Simulation summary

Compound; Space group; System; Method; Remark; Result
NH adsorbed on Al/Ni-terminated NiAl(110) precovered with 7.5 Al(CH3) per nm²; -; 0.94 nm² cell; rev-vdW-DF2; an adsorbed state may be short-lived; "Bader net charge Q_ads -1.28 e; ΔΦ_ads -0.16 eV; highest harmonic vibrational frequency of the adsorbate 3351 cm-1"
rutile stannic oxide; P4₂/mnm; Sn-vacancy-assisted migration of Sn-site Ta, path: the lowest for long-range travel along one line, charge -3; DFT (r2SCAN); not checked against measurements; "lowest eigenvalue of the saddle-point elastic dipole tensor relative to the orientation-averaged ground state (positive for lattice expansion) -10.8 eV; second-largest eigenvalue of the migration dipole tensor P_sad − ⟨Pgs⟩, ground state averaged over its orientations, positive sign for dilation -6.1 eV; largest eigenvalue of ΔPij = Pij(saddle) − ⟨Pij(ground state)⟩ averaged over orientations (positive for lattice expansion) 18.3 eV"
gaseous NiF(iPr-amd); -; name: (N,N'-diisopropylacetamidinato)fluoronickel; binary-encounter-Bethe (BEB) theory on Hartree-Fock orbitals with an ωB97M-V threshold; not checked against measurements; "total electron-impact ionization cross section Q_ion(50 eV) 23.5 Å²; total electron-impact ionization cross section Q_ion(70 eV) 25.8 Å²; total electron-impact ionization cross section Q_ion(100 eV) 26.0 Å²; total electron-impact ionization cross section Q_ion(200 eV) 21.8 Å²; total electron-impact ionization cross section Q_ion(500 eV) 13.4 Å²; total electron-impact ionization cross section Q_ion(1000 eV) 8.33 Å²"
2H-WSe₂ (space group P63/mmc) with F replacing 1% of the Se atoms (3.2×10²⁰ cm⁻³); -; bulk layered crystal, periodic array of neutral dopants, at the undoped r2SCAN+rVV10 lattice, site symmetry m, no spin-orbit coupling; TASK on r2SCAN+rVV10 geometries; "not checked against measurements; another form is close in energy, and other methods may prefer it"; "supercell magnetic moment per dopant atom 1 μB; local spin moment m_F 0.04 μB; local magnetic moment on the neighbors of F 0.89 μB"
m-hafnia; -; Ag at an interstitial site, charge +2, spin 1/2, about Ci symmetry, nucleus: Hf with 7 O at 2.03 to 2.25 Å and 1 Ag at 2.59 Å, 2.59 Å from the atom with the most spin, mean of 2 alike; DD-PBE0 on HSE06 geometries; "hardly checked against measurements for such a metal; the isotropic part lacks core polarization"; "¹⁷⁷Hf Fermi contact hyperfine interaction -9.04 MHz; axial part (A∥ − A_iso)/2 of the ¹⁷⁷Hf hyperfine tensor -0.58 MHz"
amorphous InGaZnO4 of low density (5.53 g/cm³); -; O atom (neighbours Zn at 1.89 Å (which has 4 O), In at 2.06 Å (6 O), In at 2.11 Å (6 O)), defect-free, quenched sample 8, 1 eV broadening, energy scale calibrated to ZnO's measured peak; r2SCAN with a full core hole; "not checked against measurements; a learned potential made the glass"; "O K-edge XANES peak height (absolute cross section, peak 1 of 2) 1.06 Mb; absolute height of the 2nd of 2 peaks in the oxygen K-edge absorption spectrum 0.81 Mb"
GaN (P63mc) at a doping level of 2.7×10²¹ cm⁻³ (6.25% substitution of N by Sn); -; periodic array of neutral dopants, at the undoped r2SCAN lattice, no spin-orbit coupling; TASK on r2SCAN geometries; not checked against measurements; "calculated Sn p in-gap level position (majority spin, mean) relative to the valence band maximum 1.24 eV; calculated minimum energy of the majority-spin Sn p impurity band in the band gap, measured from the valence-band edge 0.64 eV; calculated E_top of the majority-spin Sn p gap level − E_VBM 1.73 eV; majority-spin Sn p gap-state occupancy 100 %; percentage of the majority-spin Sn p in-gap level residing on the Sn atom 35 %"
the reaction CCCH2O* → CH2CC* + O* on Ir(100); -; -; harmonic transition-state theory on optB88-vdW//rev-vdW-DF2; the same calculation in rev-vdW-DF2 missed its lab check on barriers; "log10 kf(200 °C) in s⁻¹ 6.3; log10 kf(300 °C) in s⁻¹ 7.6; log10 kf(400 °C) in s⁻¹ 8.5; log10(k_rev/s⁻¹) at 300 °C, per site at unit coverages 2.0"
polar orthorhombic ZrO₂ (space group Pca2_1) with 3.12% of the cations replaced by Ge and 3.12% by Ti; -; stress-free, one quasi-random Zr30GeTiO64 cell, uniform polarization reversal with oxygen crossing the cation planes, through Pbcm; DFT (LDA); "the same calculation in r2SCAN+rVV10 missed its lab check; real films switch at far lower fields"; "intrinsic coercive field for forward switching, from the steepest slope of the energy path 14.9 MV/cm; intrinsic coercive field for backward switching, from the steepest slope of the energy path 14.8 MV/cm"
single B atom interacting with a perfect free-standing monolayer of 1H-WS₂; -; -; RPBE-D3(0) on r2SCAN+rVV10 geometries; "r2SCAN+rVV10 missed the one such barrier measured; bonds of the sheet break open; only between two bound sites, not for getting free; partly strain, at r2SCAN+rVV10's lattice constant"; activation energy for crossing the sheet from the site where it lands 0.56 eV
RuH2(PF3)4 adsorbed on Ru(0001) precovered with 7.5 O per nm²; -; 1.59 nm² cell; rev-vdW-DF2; "an adsorbed state may be short-lived; it may split as it lands"; "Bader net charge Q_ads -0.33 e; ΔΦ_ads -0.39 eV; highest harmonic vibrational frequency of the adsorbate 1305 cm-1"
hydrogen-terminated silicon (100)-(2×1) with one hydrogen atom at each end of every dimer; -; "band of the N-C stretch of CH2 bonded to C and N (mixed with the C-C stretch of CH3 bonded to C; the lower in wavenumber of 2 such; one mode per cell) at the reacting site after the step Si-H* + Hf(NEtMe)4 → Si-Hf(NEtMe)3* + HNEtMe, 1.2 nm² cell"; DFT (PBEsol); "not checked against measurements; the product may have lower forms"; IR intensity per cell with the field normal to the surface 0.1 km/mol
the gas-phase abstraction Rh(EtCp)(chd) + F → Rh(cyclo[C(CHCH3)CHCHCHCH])(chd) + HF; -; chd: 1,3-cyclohexadiene; PBE0-D3(BJ)//ωB97X-D3(BJ); the same calculation in ωB97M-V missed its lab check on transition metals' reaction enthalpies; enthalpy of reaction at 298 K -194.3 kJ mol⁻¹
gaseous SnF(OH)3; -; name: fluorotrihydroxotin; G0W0@ωB97X-D3(BJ)//ωB97X-D3(BJ); -; ionization energy of occupied level 1, counted from the highest, degenerate levels grouped 12.5 eV
one additional N atom incorporated in an amorphous Mo₂C matrix; -; mean over cells, without zero-point energy; PBEsol on rescaled r2SCAN geometries; "not checked against measurements; a most stable site has a host atom moved to another place, and a lower one may have been missed; a cell of the glass isn't fully settled; a learned potential made the glass"; energy of solution per solute atom at the most favorable site with respect to gas-phase N₂ -1.48 eV
C vacancy near the interface of a SiO₂ layer on 4H-SiC(1-100); -; 0.2 Å into the 4H-SiC from interface 2, at a site bonded to 1 O + 3 Si; hybrid DFT (HSE06); "one site in one model; a metastable level; the defect moves or rebonds away from this site; includes a wider rearrangement of the stack; this method missed its lab check"; "thermodynamic transition level ε(+1/0) relative to the valence band maximum of amorphous SiO₂ 2.59 eV; EC − Et (+1/0, a-SiO₂) 4.89 eV"